Calculated properties

Mg3CdS4 [Pmn21], temperature: 300, grain: 20 by r²SCAN => max. principal κL (300 K, BTE, r2SCAN) 9.44 W/(m K), r2SCAN-BTE orientationally averaged lattice thermal conductivity at 300 K in the isotopically pure limit 9.03 W/(m K), 4-phonon to total scattering rate ratio for heat-carrying modes (phonon BTE, r2SCAN, 300 K) 9.5 %, MFP below which phonons contribute 50% of κ_lat at 300 K (r²SCAN, BTE) 129.4 nm, a-axis lattice thermal conductivity at 300 K (r2SCAN, phonon BTE) 9.13 W/(m K), lattice thermal cond. κ_latt ∥ b (T = 300 K, r2SCAN, Boltzmann eq.) 7.76 W/(m K)
B6Hf2Y [P6/mmm] by r²SCAN => heat of formation -0.9 eV/atom
Ir2O6Sr [P-31m], (0001) surface by r²SCAN (remark: may be polar) => E_surf 1.1 J/m^2
Ruddlesden-Popper Hf2O7Sr3 [Cmc21] by r²SCAN => density 6.95 g/cm³, energy above the convex hull of competing phases 6 meV per atom, cohesive energy 6.71 eV/atom
lithium calcium germanate (Li2CaGeO4) [I-42m], temperature: 300 by HSE => lattice contribution to the thermal conductivity at 300 K, maximum over all directions (Boltzmann transport, HSE06) 7.21 W/(m K), orientation-averaged phonon thermal conductivity at 300 K excluding phonon-isotope scattering (BTE with the HSE06 hybrid functional) 6.46 W/(m K), τ_4ph⁻¹/τ_tot⁻¹ for heat-carrying phonons at T = 300 K (HSE06, Boltzmann equation) 15.1 %, phonon mean free path at 50% cumulative lattice thermal conductivity at 300 K (BTE, HSE06) 19.0 nm, HSE06 lattice thermal conductivity in the a direction at 300 K from the phonon BTE 7.21 W/(m K), κL along b at 300 K (BTE, HSE06) 7.21 W/(m K)
anti-CdI2-type dititanium monoxide by r²SCAN => V/N 12 A^3/atom
Y5Se7 [C2/m], gap: HSE06, wavelength: 193, period: 40, width: 12, height: 150 by r2SCAN+rVV10, with independent particles => n_film(193 nm) 2.00, k (film, λ = 193 nm) 1.91
N5Th6 [C2/m] by r²SCAN => heat of formation -1.5 eV/atom
Ge2S6Si [C2/c] by r2SCAN+rVV10 => density 2.92 g/cm³, energy above the convex hull of competing phases 47 meV per atom, cohesive energy 3.96 eV/atom
spiroffite-type Co2O8Te3 by r2SCAN+U+rVV10 => highest magnetic moment on any atom 2.58 μ_B, μ_0M_s 0.00 T, energy by which FM order is favored over the best competing order -16 meV per magnetic atom
La4GeSbTe2 [P2/m] by GGA-PBEsol => shear modulus G 32 GPa, modulus of elasticity 82 GPa
CNb3Re2 [P4132], (110) surface by r²SCAN => E_surf 2.7 J/m^2
Ba9Bi4H [I4/m] by r2SCAN+rVV10 => V/N 41 A^3/atom
ordered Cd0.6Zn0.4Te0.2Se0.8 [Imm2] by HSE => computed electronic band gap 1.3 eV
F3HgNa [Pnma], (111) surface by r2SCAN+rVV10 (remark: perhaps lowered by a distortion) => E_surf 0.5 J/m^2
Mg2GeSe4 [Pnma] by phonons at Γ and the response to a field (r2SCAN+rVV10) => low-frequency dielectric constant used as input to AMSET 10.4, effective polar phonon energy 35 meV
chalcopyrite ZnSnP2 [I-42d] by r²SCAN (remark: without LO-TO splitting) => top zone-centre optical mode 356 cm-1
AgBr6IrK2 [P-3m1] by r2SCAN+rVV10 => V/N 31 A^3/atom
dysprosium (Dy) [P63/mmc] by optB86b-vdW => V/N 30 A^3/atom
Ge2Ni3Sr [P63/mmc] by r²SCAN => r2SCAN resistivity of a square wire of width 8 nm at 300 K, including any spin-orbit correction 15.1 uOhm cm, τ_Drude (300 K, r2SCAN, SOC-corrected where applicable) 16.4 fs, electrical resistivity due to phonon scattering at 77 K in the Ziman approximation, using r2SCAN with any correction for spin-orbit interaction 2.24 uOhm cm, intraband plasma energy at the r2SCAN level 4.86 eV, temperature coefficient of the phonon-limited resistivity at 300 K (r2SCAN, with any spin-orbit correction) 0.355 % per K, ρ_max/ρ_min over directions (r2SCAN, SOC-corrected where applicable) 26.05
CaPr2BeO5 [Pna21] by DD-RSH-CAM (remark: 4f levels left out) => computed electronic band gap 6.7 eV
BeMgP4Sn2 [I-4] by r²SCAN => density 3.67 g/cm³, energy above the convex hull of competing phases 30 meV per atom, cohesive energy 3.52 eV/atom
Nd3Rh3Si [Cmcm] by r²SCAN => shear modulus G 24 GPa, modulus of elasticity 68 GPa
Pt3S2 [R32] by r²SCAN => current spin polarization P (majority minus minority) 0.00 %
AgCuF4 [P21/c] by r2SCAN+U => heat of formation -1.6 eV/atom
Ni5Sr2Zn5 [Cmmm], (101) surface, treated as non-magnetic by r²SCAN => E_surf 1.1 J/m^2
Ag4Zn3 [I4/mmm], (001) surface by r²SCAN => E_surf 1.0 J/m^2
Ba2InGaO5 [Imma] by DD-RSH-CAM with spin-orbit coupling => computed electronic band gap 4.1 eV
AgIn3P2Se2 [P-4m2] by Boltzmann equation in r2SCAN+rVV10 => relative coherence contribution to the lattice thermal conductivity at 300 K (BTE, r2SCAN) 5.47 %, lattice thermal conductivity anisotropy ratio κ_max/κ_min at 300 K (BTE, r2SCAN) 3.24, minimum principal component of κph(300 K) from the BTE at the r²SCAN level 0.65 W/(m K), r2SCAN BTE mode-averaged phonon linewidth normalized by frequency at 300 K 3.74 %, isotropically averaged lattice contribution to the thermal conductivity at 300 K (vdW-corrected r2SCAN) 1.63 W/(m K)
Cu2HgIn2S5 [Cm] by Boltzmann equation in r2SCAN => relative coherence contribution to the lattice thermal conductivity at 300 K (BTE, r2SCAN) 7.53 %, r2SCAN BTE mode-averaged phonon linewidth normalized by frequency at 300 K 3.39 %
PRhSc [Pnma] by r2SCAN+rVV10 => net magnetization 0.0 μB/atom
Sb3Te6Y [P21/m] by r2SCAN+rVV10 => net magnetization 0.0 μB/atom